Simulation summary

With RPBE//rev-vdW-DF2, we obtain for (CH$_3$)$_3$CNH$_2$* on CH$_2$CHCH$_2$-precovered Ru(0001), 2.9 CH$_2$CHCH$_2$ nm⁻² (1.02 nm² surface supercell) (remark: the same calculation in rev-vdW-DF2 missed its lab check on clean surfaces) an adsorption energy (negative if bound) of 0.60 eV and a change in adsorption energy from the clean surface (positive if weaker) of 0.90 eV.